Computed values

We ran B2GP-PLYP-D3(BJ)//ωB97X-D3(BJ) on the gas-phase dissociative electron attachment e⁻ + Hmmp → mmp⁻ + H (parent molecule: 1-methoxy-2-methyl-2-propanol, mmp: 1-methoxy-2-methyl-2-propoxyl radical) (remark: not checked against measurements) and found that its thermodynamic threshold (T = 0 K) is 2.49 eV.
When the gas-phase dissociative electron attachment e⁻ + AlHEt2 → AlHEt + C2H5⁻ is calculated with PBE0-D3(BJ)//ωB97X-D3(BJ) (remark: not checked against measurements), the thermodynamic threshold (T = 0 K) is 3.46 eV.
We ran r2SCAN-D4//ωB97X-D3(BJ) on Ta–F bond cleavage on electron attachment to gas-phase TaF giving F⁻ and neutral Ta (remark: not checked against measurements; includes a large, rough spin-orbit shift; an atom's spin-orbit lowering may be too small) and found that its thermodynamic threshold (T = 0 K) is 2.73 eV.
We ran PBE0-D3(BJ)//ωB97X-D3(BJ) on the H-loss channel giving CF2C⁻ in DEA to gaseous CF2=CH (parent molecule: 2,2-difluorovinyl radical) (remark: not checked against measurements) and found that its thermodynamic threshold (T = 0 K) is 2.14 eV.
We ran B2GP-PLYP-D3(BJ)//ωB97X-D3(BJ) on the dipolar dissociation (DD) channel e⁻ + HfClBr2 → Cl⁻ + [HfBr2]⁺ + e⁻ (gas phase) (remark: not checked against measurements) and found that its thermodynamic threshold (T = 0 K) is 9.02 eV.
We ran CCSD(T)//ωB97X-D3(BJ) on the reaction AlCl2Br(g) + e⁻ → AlCl2⁺(g) + Br(g) + 2e⁻ (remark: not checked against measurements) and found that its thermodynamic threshold (T = 0 K) is 12.07 eV.
We ran PBE0-D3(BJ)//ωB97X-D3(BJ) on the gas-phase electron-impact reaction e + P(CF3)2 → P(CF3)⁺ + CF3 + 2e with rearrangement of the cation (remark: not checked against measurements) and found that its thermodynamic threshold (T = 0 K) is 10.85 eV.
We ran CCSD(T)//ωB97X-D3(BJ) on the gas-phase dissociative electron attachment e⁻ + SiH3(vinyl) → SiH3⁻ + C2H3 (remark: not checked against measurements) and found that its thermodynamic threshold (T = 0 K) is 2.70 eV.